Computed values

Task: estimate the DFT (r2SCAN) result for an O atom (bonded to 2 In and 1 Ga; to 2 In, 1 Ga and 1 Zn without the defect; 2.77 Å from the defect) at an O vacancy (charge +2; the missing O was bonded to 3 In; nearest metals In at 1.9 Å, In at 2.3 Å, In at 2.3 Å, Ga at 3.0 Å and Ga at 3.5 Å) in InGaZnO₄ quenched into the amorphous state at 3 K ps⁻¹ (remark: such values missed their lab check; a learned potential made the glass).
Answer: quadrupole coupling C_Q of ¹⁷O 3.94 MHz and field-gradient asymmetry η 0.39